{"compound": "Rb₂Ca₂SbBi", "space_group": "P4mm, no. 99", "system": "+3% strain along [100], no Poisson relaxation", "method": "r²SCAN", "softest optical mode frequency at q = 0 (negative if unstable) [cm⁻¹]": 39.19, "mean electronic dielectric constant ε_∞": 5.773, "long-wavelength index of refraction (isotropic average)": 2.403}
{"compound": "PbCd₂ZnSe₄", "space_group": "Pm, no. 6", "method": "SevenNet-0 (machine-learned potential)", "remark": "without LO-TO splitting", "highest-frequency Γ mode without LO–TO splitting [cm⁻¹]": 176}
{"compound": "Ga2AlInN2As2", "space_group": "Pm", "method": "vdW-DF-cx", "electronic DOS in a window of about ±0.4 eV centered on the Fermi energy [states/eV per atom]": 0.036}
{"compound": "Bi₂Se₅", "space_group": "C2/m, no. 12", "method": "rVV10", "volume per atom [Å3/atom]": 29.9}
{"compound": "InGa₅Sb₆", "space_group": "R3, no. 146", "method": "MS2", "remark": "doubtful: it includes the strain energy of another functional's geometry", "ΔH_f [eV atom⁻¹]": -0.11}
{"compound": "BaMg2PtSi", "space_group": "I4mm", "method": "r²SCAN", "ρ(300 K) [μΩ-cm]": 21.2}
{"compound": "VPd₃", "space_group": "R3̄m, no. 166", "method": "MVS", "electronic DOS in a window of about ±0.4 eV centered on the Fermi energy [states/eV per atom]": 1.102, "spin polarization P close to the Fermi level [%]": 70.09, "highest spin moment of any atom [Bohr magnetons]": 1.690}
{"compound": "ScNi₅", "space_group": "F4̄3m, no. 216", "method": "HSE06", "theoretical bandgap [eV]": 0.00}
{"compound": "ordered Ta₁.₅Nb₀.₅Au₃", "space_group": "Amm2, no. 38", "method": "r2SCAN+SOC", "remark": "doubtful: it includes the strain energy of another functional's geometry", "mixing energy relative to Nb₂Au₃ and Ta₂Au₃ in the I4/mmm structure [meV per atom]": -1.141}
{"compound": "Cu₃Ni", "space_group": "Pm3̄m, no. 221", "method": "LDA", "volume per atom [Å3/atom]": 10.6}
{"compound": "Ca2PdN2", "space_group": "I4/mmm", "method": "HSE06", "electronic DOS in a window of about ±0.2 eV centered on the Fermi energy [states/eV per atom]": 0.709}
{"compound": "SnS₂", "space_group": "I4̄2d, no. 122", "method": "r²SCAN", "ΔH_f [eV atom⁻¹]": -0.44, "experimental value": "SnS2 (P-3m1): formation enthalpy -153.6 kJ/mol, or -0.5307 eV/atom (298 K)"}